compound; symmetry; theory; result
BiIn2Te4; P4/nnc; r2SCAN+rVV10; "number of 5p electrons per indium atom in filled states 1.7; number of 5s electrons per tellurium atom in filled states 1.8; band center ε_5s − E_VBM of occupied Te states -10.62 eV; number of 5p electrons per tellurium atom in filled states 4.3; band center ε_5p − E_VBM of occupied Te states -2.10 eV"
Ti5B6; Cmmm; r²SCAN; "number of 3d electrons per titanium atom in filled states 2.8; centre of gravity of the occupied Ti 3d states with respect to the Fermi energy -1.94 eV; number of 2p electrons per boron atom in filled states 2.6; centre of gravity of the occupied B 2p states with respect to the Fermi energy -3.82 eV"
PbBeGeO4; Cm; r²SCAN; "number of 6s electrons per lead atom in filled states 1.8; band center ε_6s − E_VBM of occupied Pb states -4.93 eV; number of 6p electrons per lead atom in filled states 0.9; band center ε_6p − E_VBM of occupied Pb states -2.50 eV; number of 4s electrons per germanium atom in filled states 0.6; band center ε_4s − E_VBM of occupied Ge states -7.41 eV"
In(TeO3)Br; P2_1/c; r2SCAN+rVV10; "number of 5p electrons per tellurium atom in filled states 1.9; band center ε_5p − E_VBM of occupied Te states -4.17 eV; number of 4p electrons per bromine atom in filled states 5.4; band center ε_4p − E_VBM of occupied Br states -1.35 eV; number of 2p electrons per oxygen atom in filled states 4.9; band center ε_2p − E_VBM of occupied O states -2.67 eV"
NbNiAl; Imma; r²SCAN; "number of 4d electrons per niobium atom in filled states 4.3; centre of gravity of the occupied Nb 4d states with respect to the Fermi energy -1.99 eV; number of 3d electrons per nickel atom in filled states 8.8; centre of gravity of the occupied Ni 3d states with respect to the Fermi energy -2.30 eV; number of 3p electrons per aluminum atom in filled states 2.4; centre of gravity of the occupied Al 3p states with respect to the Fermi energy -3.47 eV"
NaCeVO5; C2/c; r²SCAN; "number of 2p electrons per oxygen atom in filled states 4.7; band center ε_2p − E_VBM of occupied O states -1.94 eV"
Sc(O2)(PO4); P21/c; r²SCAN; "number of 3d electrons per scandium atom in filled states 1.2; band center ε_3d − E_VBM of occupied Sc states -2.94 eV; number of 3p electrons per phosphorus atom in filled states 1.0; band center ε_3p − E_VBM of occupied P states -4.72 eV; number of 2p electrons per oxygen atom in filled states 4.6; band center ε_2p − E_VBM of occupied O states -2.93 eV"
Na3PuI6; C2; r2SCAN+U; "number of 6d electrons per plutonium atom in filled states 2.0; number of 5f electrons per plutonium atom in filled states 5.3; band center ε_5f − E_VBM of occupied Pu states -0.76 eV; number of 5p electrons per iodine atom in filled states 5.5; band center ε_5p − E_VBM of occupied I states -1.33 eV"